We ran optB88-vdW//rev-vdW-DF2 on a (111)-oriented surface of PtAl₂ intermetallic [No. 225] (outer planes as cut: Pt/Al/Al/Pt at depths of 0.0/0.9/2.6/3.4 Å) (remark: not checked against measurements) and found that its surface energy γ (at mid-range chemical potentials) is 2.16 J m⁻². When the gas-phase dissociative ionization e⁻ + SiH(NHtBu) → Si(NHtBu) + H⁺ + 2 e⁻ is calculated with CCSD(T)//ωB97X-D3(BJ) (remark: not checked against measurements), the thermochemical threshold E_th(0 K) is 16.82 eV.